DFT results

1. BaGa2TiO6 (R3m, rhombohedral): PET-MAD, harmonic, on a structure that the potential relaxed and DFT didn't lowest zone-center optical phonon frequency (MLIP, imaginary shown as negative) 27 1/cm, maximum phonon frequency at Γ from a machine-learned interatomic potential (no NAC) 798 1/cm, MLIP-predicted frequency of the softest cell-doubling mode (negative for an unstable mode) 14 1/cm, most negative phonon frequency (MLIP, 0 if no imaginary modes) 0 1/cm, highest phonon frequency from a machine-learned interatomic potential 798 1/cm, average vibrational frequency calculated with a machine-learned force field 348 1/cm
2. Eu3Dy2Si3 (I4/mcm, tetragonal): PET-OMat, harmonic, on a structure that the potential relaxed and DFT didn't lowest zone-center optical phonon frequency (MLIP, imaginary shown as negative) -20 1/cm, maximum phonon frequency at Γ from a machine-learned interatomic potential (no NAC) 354 1/cm, MLIP-predicted frequency of the softest cell-doubling mode (negative for an unstable mode) -20 1/cm, most negative phonon frequency (MLIP, 0 if no imaginary modes) -20 1/cm, highest phonon frequency from a machine-learned interatomic potential 354 1/cm
3. MnGeBO5 (Pnnm, orthorhombic): PET-OMat, harmonic, on a structure that the potential relaxed and DFT didn't lowest zone-center optical phonon frequency (MLIP, imaginary shown as negative) 116 1/cm, maximum phonon frequency at Γ from a machine-learned interatomic potential (no NAC) 1072 1/cm, MLIP-predicted frequency of the softest cell-doubling mode (negative for an unstable mode) 77 1/cm, most negative phonon frequency (MLIP, 0 if no imaginary modes) 0 1/cm, highest phonon frequency from a machine-learned interatomic potential 1072 1/cm, average vibrational frequency calculated with a machine-learned force field 471 1/cm
4. Cu2HgBeO5 (P2, monoclinic): PET-OMat, harmonic, on a structure that the potential relaxed and DFT didn't lowest zone-center optical phonon frequency (MLIP, imaginary shown as negative) 24 1/cm, maximum phonon frequency at Γ from a machine-learned interatomic potential (no NAC) 831 1/cm, MLIP-predicted frequency of the softest cell-doubling mode (negative for an unstable mode) 12 1/cm, most negative phonon frequency (MLIP, 0 if no imaginary modes) 0 1/cm, highest phonon frequency from a machine-learned interatomic potential 836 1/cm, average vibrational frequency calculated with a machine-learned force field 368 1/cm
5. InCr2BS6 (Pnma, orthorhombic): PET-OMat, harmonic, on a structure that the potential relaxed and DFT didn't lowest zone-center optical phonon frequency (MLIP, imaginary shown as negative) 64 1/cm, maximum phonon frequency at Γ from a machine-learned interatomic potential (no NAC) 678 1/cm, MLIP-predicted frequency of the softest cell-doubling mode (negative for an unstable mode) 38 1/cm, most negative phonon frequency (MLIP, 0 if no imaginary modes) 0 1/cm, highest phonon frequency from a machine-learned interatomic potential 685 1/cm, average vibrational frequency calculated with a machine-learned force field 268 1/cm
6. Co3In2P4 (Pm, monoclinic): PET-OMat, harmonic, on a structure that the potential relaxed and DFT didn't lowest zone-center optical phonon frequency (MLIP, imaginary shown as negative) -16 1/cm, maximum phonon frequency at Γ from a machine-learned interatomic potential (no NAC) 455 1/cm, MLIP-predicted frequency of the softest cell-doubling mode (negative for an unstable mode) -164 1/cm, most negative phonon frequency (MLIP, 0 if no imaginary modes) -164 1/cm, highest phonon frequency from a machine-learned interatomic potential 457 1/cm
7. Bi2Sn2O5 (P21/c): PET-MAD, harmonic, on a structure that the potential relaxed and DFT didn't lowest zone-center optical phonon frequency (MLIP, imaginary shown as negative) -34 1/cm, maximum phonon frequency at Γ from a machine-learned interatomic potential (no NAC) 753 1/cm, MLIP-predicted frequency of the softest cell-doubling mode (negative for an unstable mode) -34 1/cm, most negative phonon frequency (MLIP, 0 if no imaginary modes) -34 1/cm, highest phonon frequency from a machine-learned interatomic potential 764 1/cm
8. LaMg2AsS5 (P-1, triclinic): PET-MAD, harmonic, on a structure that the potential relaxed and DFT didn't lowest zone-center optical phonon frequency (MLIP, imaginary shown as negative) 27 1/cm, maximum phonon frequency at Γ from a machine-learned interatomic potential (no NAC) 383 1/cm, MLIP-predicted frequency of the softest cell-doubling mode (negative for an unstable mode) 15 1/cm, most negative phonon frequency (MLIP, 0 if no imaginary modes) 0 1/cm, highest phonon frequency from a machine-learned interatomic potential 383 1/cm, average vibrational frequency calculated with a machine-learned force field 194 1/cm